r²SCAN run on monoclinic HfO2 [P21/c], C on O's site next to Ta on Hf's site, charge +2, at a 3-fold site of O, C1 symmetry, local vibrational mode: the only one, mainly a stretch of O-C (remark: its lab check passed, but had no case like this) finished: harmonic vibrational frequency shift on substituting ¹³C for the defect's ¹²C = -23.7 cm^-1, change in harmonic vibrational frequency on ¹⁸O labelling of one ¹⁶O lying 1.45 Å from the C of the defect = -12.3 cm^-1
ωB97M-V//ωB97X-D3(BJ) run on gaseous ZrCl4(NH3), name: amminetetrachlorozirconium finished: Cl 3p character of the vertically ionized orbital = 99 %, rms radius of the orbital vacated by ionization without geometry relaxation = 2.1 angstrom
optB88-vdW//r²SCAN+rVV10 run on a-Al₂O₃ (7.2 OH/nm²), reaction O-H* + WF6 → O-WF5* + HF at a full inhibitor layer of aniline (bound by aniline + OH* → C6H6N* + H2O; 4.5 per nm²), surface cell area 1.11 nm² (remark: not checked against measurements; one patch of a glass that a learned potential made; the slab has a lower form) finished: energy of the separated products relative to the separated reactants = 0.81 eV
r²SCAN run on O interstitial at the Σ5 (310)[001] symmetric tilt grain boundary in CsCl-type RuAl, areal solute density 1/0.84 nm⁻² (remark: not checked against measurements) finished: effect of solute on work of separation, per solute atom, Rice-Wang (positive = cohesion-enhancing, negative = embrittling), without solute rearrangement to other surface sites = -0.51 eV, change in ideal work of separation per area, solute remaining where cleavage leaves it = -0.10 J m-2, free-surface segregation energy from an interstitial site in bulk RuAl (negative if bound), solute left where the cleavage finds it = -2.21 eV
LC-ωPBE-D3(BJ)/SMD//B3LYP-D4 run on HF-mediated Si–N bond cleavage in the Si(NH₂)₃-NHSi(OH)₃ cluster model of SiN_x in water, 3 extra explicit H2O, [etchant] = 1 M, associative pathway (remark: this method missed its lab check; probably overstates the barrier, as another protonated group would leave first; ωB97M-V's Si-N barriers are far below those from measured etch rates) finished: Gibbs free energy of activation ΔG‡ at 25 °C for the greatest climb from the reactants or any previously reached minimum = 36.4 kJ/mol, log10 of the per-bond transition state theory rate in s⁻¹ at 25 °C in 1 M etchant = 6.4
ωB97X-D3(BJ) run on gaseous TaO(OH)⁻, doublet, anion of: hydroxooxotantalum finished: shortest centre–ligand Ta–O bond distance = 1.744 angstrom, maximum Ta–O distance (central atom to ligand) = 1.965 angstrom, angle subtended at Ta by two O atoms = 125 deg
ωB97M-V/SMD//B3LYP-D4 run on the first transition state in the aqueous cleavage of the Si-O bond of Si(OH)-O at a corner of the cube Si8O12, whose other corners bear H (a cluster model of SiO2) by HF, 3 further explicit waters, etchant at 1 mol/L, associative path; at this point: Si-F forms finished: Si(central)–O(leaving) Wiberg index = 0.71, intrinsic atomic orbital partial charge on the central silicon atom = 1.92 e, IAO charge q(O) of the leaving atom = -1.00 e, WBI(Si–F, forming) = 0.18
optB88-vdW//rev-vdW-DF2 run on adlayer of NiCp on Si-terminated NiSi2(111), supercell area of 1.54 nm² (remark: not checked against measurements; at best metastable in rev-vdW-DF2) finished: E_f per adsorbate at 3.3 nm⁻² (average, referenced to Ni(s), CH₄(g) and H₂(g)) = 4.97 eV, E_f per adsorbate at 5.9 nm⁻² (average, referenced to Ni(s), CH₄(g) and H₂(g)) = 6.00 eV
PBE0-D3(BJ)//ωB97X-D3(BJ) run on gas-phase dissociative ionization e⁻ + Sb(OMe)2 → Sb(OMe)⁺ + OCH3 + 2 e⁻ (remark: not checked against measurements) finished: thermodynamic energy threshold E_thr at 0 K = 10.45 eV
ωB97X-D3(BJ) run on gaseous In(allyl)3⁻, doublet, anion of: tris(allyl)indium finished: zero-point vibrational energy = 5.643 eV
RPBE//r²SCAN+rVV10 run on H-precovered Si(001)-(2×1), reaction site excepted, with one Sb atom in the subsurface directly under the site, reaction Cl* + H* → HCl(g) (recombinative desorption) at neighbouring atoms of two dimers in one row (Si-Cl and Si-H), 2.36 nm² supercell (remark: not checked against measurements; its electronic state is in doubt) finished: reaction energy ΔE_r to the isolated products = 1.60 eV, desorption energy of the gas-phase product = -0.24 eV
RPBE//r²SCAN+rVV10 run on amorphous Ta2O5 with 4.7 OH per nm², reaction O-H* + AlMe3 → O-AlMe2* + CH4 (first ligand exchange), 1.27 nm² cell (remark: not checked against measurements; one patch of a glass that a learned potential made) finished: adsorption energy before reaction (negative if bound) = -0.49 eV, overall reaction energy, from separated reactants to separated products = -2.03 eV, ΔE_rxn from the separated reactants to the separated products, at the most favourable site found = -2.56 eV, ΔE_rxn from the separated reactants to the adsorbed products, prior to desorption = -1.93 eV, desorption energy of the gas-phase product = -0.10 eV
r²SCAN run on amorphous In-Ga-O with In:Ga = 1:2, O atom (bonded to 1 In and 2 Ga; 2.80 Å from the defect) at an O vacancy holding one H (charge +1; as H on metal; the missing O was bonded to 2 In and 2 Ga; nearest metals Ga at 1.8 Å, Ga at 2.2 Å, In at 2.3 Å, In at 2.7 Å and Ga at 3.5 Å) (remark: not checked against measurements; a learned potential made the glass; includes a lasting rearrangement of the glass; without the cell's charged background, about 0.2 eV higher per unit of positive charge; with the core hole its sign may differ) finished: O 1s binding energy shift without final-state effects, relative to the O average in the defect-free film = -0.24 eV, initial-state O 1s core-level shift (CLS) from the same atom's binding energy in the pristine structure = 0.02 eV
r²SCAN+rVV10 run on amorphous SiOCN with 11% H (modelled as Si40O40N18C10H14), reaction Si-O + NH3 → Si-NH2 + H-O of one molecule with one Si-O bond, at the bond with the lowest transition state found (remark: barely checked against measurements; the glass is a bond-switching model; probably about 0.2 eV too low, to judge by coupled cluster on molecules) finished: reaction barrier measured from the molecule's most stable state beside the bond = 0.91 eV
HSE run on hydrogen interstitial near the heterointerface of an amorphous HfO₂ film on amorphous InGaZnO₄, on the a-HfO₂ side, 5.6 Å from interface 2, bonds: 1 O at charge +1, 2 Hf at charge -1 (remark: one site in one model; shallow levels aren't counted) finished: thermodynamically stable charge state for all Fermi levels in the gap of amorphous InGaZnO₄ = 1 e
HSE run on diamond cubic silicon [Fd3̄m], Mg_Si, -1 charge state, S = 1/2, near-C3v symmetry finished: net spin magnetization summed over all Mg sites = 0.11 electrons, net spin magnetization summed over all Si sites = 0.89 electrons
r²SCAN+rVV10 run on sp²-bonded amorphous phase of BN, one H2 molecule (remark: not checked against measurements; the glass is a bond-switching model; for the intact gas, which may also react with the glass; in some cells the gas reacts beyond the saddle) finished: median E_a for permeation (highest transition state on the easiest route through the glass vs. the free gas, n = 5 cells) = 1.35 eV, activation energy for permeation with ZPE correction (peak of the most favourable route through the glass, measured from the free gas, median across 5 cells) = 1.50 eV, median migration energy E_m of 5 model cells (deepest site to the peak of the lowest-barrier path across the glass) = 1.53 eV, E_diff incl. ZPE (top of easiest path through the glass vs. lowest site, median of 5 cells) = 1.63 eV
PBE0-D3(BJ)//ωB97X-D3(BJ) run on the gas-phase dissociative electron attachment e⁻ + BMe2(SiCl3) → BMe(SiCl3) + CH3⁻ (remark: not checked against measurements) finished: thermodynamic energy threshold E_thr at 0 K = 4.33 eV
HSE run on monoclinic P21/c phase of ZrO₂ with 6.25 cat.% La, a compensating O-vacancy site fraction of 1.56% and an uncompensated one of 3.12%, unstressed, disorder represented by a single Zr₃₀La₂O₆₁ quasirandom cell (remark: not checked against measurements) finished: mean strain-clamped static permittivity, electronic plus ionic = 20.4, average high-frequency dielectric constant ε_∞ = 4.92, smallest eigenvalue of the static ε_r tensor at zero strain change = 17.2, middle eigenvalue of the static dielectric tensor at fixed strain = 21.1, ε_max^S (static, largest principal value) = 23.0
transition-state theory on PBE0-D3(BJ) run on gas-phase reaction Zr(NMe2)3(NiPr2) → Zr(NHiPr)(NMe2)3 + propene (remark: not checked against measurements) finished: lg(k∞/s⁻¹) at T = 200 °C = -17.1, lg(k∞/s⁻¹) at T = 300 °C = -11.8, lg(k∞/s⁻¹) at T = 400 °C = -8.1
CCSD(T)//ωB97X-D3(BJ) run on electron-induced heterolytic cleavage BOBr → BO⁻ + Br⁺ in the gas phase (remark: not checked against measurements) finished: thermodynamic energy threshold E_thr at 0 K = 13.45 eV
r²SCAN run on non-crystalline In–Ga–Zn oxide with [In]:[Ga]:[Zn] = 2:3:1, O atom (bonded to 3 Ga and 1 Zn; 3.82 Å from the defect) at interstitial H (charge +1; as a hydroxyl; nearest metals Ga at 2.4 Å, Zn at 2.8 Å, In at 2.8 Å, In at 3.4 Å and In at 3.5 Å) (remark: such values missed their lab check; a learned potential made the glass) finished: C_Q(¹⁷O) = -2.13 MHz, quadrupole asymmetry parameter η = 0.74
ωB97M-V/SMD//B3LYP-D4 run on the aqueous cleavage of the Zn-O bond of Zn(OH)(H2O)2-OGa(OH)2(H2O) (a cluster model of an oxide of In, Ga, Zn or Sn, such as IGZO or ITO) by HF, 3 further explicit waters, etchant at 1 mol/L, a path on which the metal first binds the new group (remark: this method missed its lab check; the change with temperature is unreliable; the metal has fewer neighbors than in many solids, so may react far more easily than its film; the metal may hold too few waters; ωB97M-V's barriers on metals are below measured ones; forms with a further bridge, which can be much lower, were left out) finished: Gibbs free energy of activation ΔG‡ at 80 °C for the greatest climb from the reactants or any previously reached minimum = 24.1 kJ/mol, log10 of the per-bond transition state theory rate in s⁻¹ at 80 °C in 1 M etchant = 9.3
ωB97X-D3(BJ) run on the gas-phase addition WOCl4 + H2 → WH(OH)Cl4 finished: r(H···H) in the product, broken bond = 3.58 angstrom, residual Mayer bond order of the cleaved H-H bond in the product = 0.00, W–H internuclear separation for the product's new bond = 1.66 angstrom, Mayer bond order (MBO) of the newly formed W–H bond in the product = 0.90, H–O internuclear separation for the product's new bond = 0.98 angstrom, Mayer bond order (MBO) of the newly formed H–O bond in the product = 0.91